Simulation summary

Zr2Co2NiIr (C2/m, #12) by HSE06 → enthalpy of formation -0.2 eV atom⁻¹
GaIn2BP4 (Amm2, #38) by LDA → enthalpy of formation -0.1 eV atom⁻¹
Sc5GaN6 (Cm, #8) by PBEsol → enthalpy of formation -1.5 eV atom⁻¹
Hf2CSe (R3m, #160) by PBEsol → enthalpy of formation -1.2 eV atom⁻¹
Mo3Rh2Cu3 (Amm2, #38) by LDA (remark: doubtful: it includes the strain energy of another functional's geometry) → enthalpy of formation 0.2 eV atom⁻¹
LiCuInAlSe4 (I-4, #82) by rSCAN → enthalpy of formation -0.9 eV atom⁻¹
ordered In0.2Ga0.8P0.4As0.6 (I-4m2, #119) by MACE-MPA-0 (machine-learned potential) → enthalpy of formation -0.3 eV atom⁻¹
BaPd2Sn (R-3m, #166) by AM05 → enthalpy of formation -0.7 eV atom⁻¹
ZrAu2Al (P63/mmc, #194) by vdW-DF2 → enthalpy of formation -0.5 eV atom⁻¹
BaBe2As2 (I4/mmm, #139) by optB88-vdW → enthalpy of formation -0.7 eV atom⁻¹
Re3N (P-6m2, #187) by PET-MAD-S 1.6 (machine-learned potential) → enthalpy of formation -0.1 eV atom⁻¹
Cd2PtAg (P4/mmm, #123) by r2SCAN+SOC → enthalpy of formation -0.2 eV atom⁻¹
ZnAl2SnP4 (I-42m, #121) by r2SCAN+SOC → enthalpy of formation -0.5 eV atom⁻¹
CuInGa4O8 (F-43m, #216) by LDA (remark: doubtful: it includes the strain energy of another functional's geometry) → enthalpy of formation -1.9 eV atom⁻¹
Ga2Al5As2Sb5 (R3m, #160) by PET-OMat-S (machine-learned potential) → enthalpy of formation -0.2 eV atom⁻¹
Mg3Nb2O8 (C2/m, #12) by LDA → enthalpy of formation -3.0 eV atom⁻¹
LuInSe2 (R-3m, #166) by PET-OMat-S (machine-learned potential) → enthalpy of formation -1.3 eV atom⁻¹
CaFe3ZnAl (P2/m, #10) by r2SCAN+rVV10 → enthalpy of formation 0.0 eV atom⁻¹
In4GeSb2Te (I-42m, #121) by HSE06 (remark: doubtful: it includes the strain energy of another functional's geometry) → enthalpy of formation -0.2 eV atom⁻¹
Hg3SeTe2 (Imm2, #44) by r2SCAN → enthalpy of formation -0.2 eV atom⁻¹
CsZnInBr2Cl4 (C2, #5) by revTPSS (remark: doubtful: it includes the strain energy of another functional's geometry) → enthalpy of formation -1.3 eV atom⁻¹
HfZr2VN4 (I4/mmm, #139) by PET-OMat-S (machine-learned potential) (remark: not the ground state) → enthalpy of formation -1.6 eV atom⁻¹
Ag2ZnAsS4 (I-42m, #121) by SG4 → enthalpy of formation -0.1 eV atom⁻¹
AgIn3As2Se2 (P-4m2, #115) by SevenNet-l3i5 (machine-learned potential) → enthalpy of formation -0.3 eV atom⁻¹
HgBe5S3Se3 (P3m1, #156) by PET-OMat-S+D3(BJ) (machine-learned potential) → enthalpy of formation -0.7 eV atom⁻¹
AgSn2Sb (R3m) by optB88-vdW (remark: doubtful: it includes the strain energy of another functional's geometry) → enthalpy of formation 0.2 eV atom⁻¹
ilmenite CoMnO3 by PBEsol → enthalpy of formation -1.4 eV atom⁻¹
ordered InTeBr0.5I0.5 (Cm, #8) by RPA@r2SCAN → enthalpy of formation -0.6 eV atom⁻¹
BeZn2Te3 (Cmc21, #36) by r2SCAN → enthalpy of formation -0.5 eV atom⁻¹
CaAg2Se4 (I41/a, #88) by r2SCAN → enthalpy of formation -0.6 eV atom⁻¹
Ca2AlGaSb2O10 (C2) by r2SCAN+D3(BJ) (remark: doubtful: it includes the strain energy of another functional's geometry) → enthalpy of formation -2.5 eV atom⁻¹
MgLu2HfO6 (R3, #146) by HSE06 (remark: doubtful: it includes the strain energy of another functional's geometry) → enthalpy of formation -3.4 eV atom⁻¹